{"formula": "rhombohedral Al₅Ga₂P₆As", "sg": "R3m", "xc": "r2SCAN meta-GGA", "conduction-band effective mass [m0]": 0.34}
{"formula": "tetragonal ordered Ta₂Se₀.₂₅S₀.₇₅", "sg": "I4mm", "xc": "DFT-LDA", "average volume per atom [Å³/atom]": 16.5}
{"formula": "InAlB2Sb4", "sg": "I-42m", "xc": "r2SCAN meta-GGA", "ΔEf [eV per atom]": 0.27}
{"formula": "rhombohedral ordered Cd₀.₈Zn₀.₂O", "sg": "R3m", "case": "at 4 GPa", "xc": "PBEsol+D3", "average volume per atom [Å³/atom]": 14.5}
{"formula": "HfCrRuAl", "sg": "F-43m", "xc": "SevenNet-0 (machine-learned potential)", "polycrystalline longitudinal elastic wave velocity vl [km s⁻¹]": 4.904, "transverse elastic wave velocity in the polycrystal [km s⁻¹]": 2.024, "elastic-constant Debye temperature TD [K]": 276.1}
{"formula": "tetragonal AgAlSiTe₄", "sg": "I-4", "xc": "PET-OMAD-S (machine-learned potential)", "Voigt–Reuss–Hill shear modulus [GPa]": 19.26, "VRH-averaged elastic modulus E [GPa]": 48.24, "C11 [GPa]": 45.74, "C12 [GPa]": 22.50, "C13 [GPa]": 25.88, "C33 [GPa]": 54.20}
{"formula": "Ba2PbS3", "sg": "P-3m1", "xc": "SevenNet-0 (machine-learned potential)", "C44 [GPa]": 28.03, "Poisson's ratio from the Hill-averaged bulk and shear moduli": 0.294, "polycrystalline longitudinal elastic wave velocity vl [km s⁻¹]": 3.751, "transverse elastic wave velocity in the polycrystal [km s⁻¹]": 2.027, "elastic-constant Debye temperature TD [K]": 213.6}
{"formula": "hexagonal gold cyanide (AuCN)", "sg": "P6mm", "xc": "rev-vdW-DF2", "conduction-band effective mass [m0]": 0.20}